First-principles data

With rev-vdW-DF2, we obtain for the (110) facet of Y₅Ir₄In intermetallic (No. 123) (4.7 Å slab) (remark: doubtful: it includes the strain energy of another functional's geometry) a surface formation energy of 1.3 J/m². Calculations on the (112̄0) facet of UHg₂ intermetallic (No. 191) (7.6 Å slab) with LDA (remark: doubtful: it includes the strain energy of another functional's geometry) yield a surface formation energy of 1.2 J/m². With MACE-MPA-0 (machine-learned potential), we obtain for the (110) facet of ScZr₄Co₅ intermetallic (No. 123) (8.9 Å slab) a surface formation energy of 1.5 J/m². With r2SCAN, we obtain for the (110) facet of Sr₄RhAg₂ intermetallic (No. 12) (8.8 Å slab) a surface formation energy of 0.6 J/m².